{"compound": "ordered Ga0.875Al0.125As", "space_group": "F-43m, cubic", "system": "rhodium substitutional on gallium, chemically ordered alloy, 4a site, 4 As neighbors, mean bond length 2.46 Å", "method": "DD-RSH-CAM", "minimum Rh–As interatomic distance in charge state -1 [Å]": 2.35, "Rh dopant offset from the lattice site at q = -1 [Å]": 0.11, "minimum Rh–As interatomic distance in charge state -2 [Å]": 2.41, "Rh dopant offset from the lattice site at q = -2 [Å]": 0.15}